Computed values

MnOF2 (#14) / r2SCAN meta-GGA / volume per atom 12.8 A^3/atom